Calculated properties

formula	symmetry	method	remark	mixing energy relative to CaGe2O5 and MgGe2O5 in the P-1 structure [meV atom⁻¹]
CaGe4MgO10	P1, triclinic	rigid-ion Morse (force field)	doubtful	10.33